We ran DFT (PBE) on a HfSiC₂(112̄0) slab (R3m) (5.0 Å film) (remark: doubtful: the gap is so narrow that the bands may be crossed or inverted) and found that its calculated direct band gap is 0.063 eV.

We ran DFT (PBEsol) on a neutral vacant silicon site (site 2 of 2) in MoSiC₂ (P3m1) (32-atom cell, from the pure elements) and found that its energy of formation is 6.52 eV.

We ran HSE06 hybrid DFT on I substituting for Se in MgAl2S2Se2 (R-3m) (under -2.4% of biaxial strain in the (0001) plane (on the ordered crystal's own axes), 12.5% I) and found that its calculated widest gap in the density of states around E_F is 0.774 eV and its calculated energy separation between the highest filled and lowest empty states is 0.000 eV.

When TiGeSi2N4O2 (P1) is calculated with DFT (PBE), the mean atomic volume is 13.5 Å3/atom.

When defect chalcopyrite CdAl2Se4 (I-4) is calculated with r2SCAN meta-GGA, the heat of formation is -0.98 eV per atom.

When a CsTlClI(110) slab (P4mm) (6.8 Å film) is calculated with DFT (PBEsol), the γ_surf is 0.08 J/m^2.

We ran PBE+D3(BJ) on the (100) surface of tetragonal LaOCl (P4/nmm) (4.1 Å film) and found that its EA is 2.20 eV.

When a L12 PtAu₃(111) slab (9.3 Å film) is calculated with DFT-LDA (remark: doubtful: it includes the strain energy of another functional's geometry), the γ_surf is 1.43 J/m^2.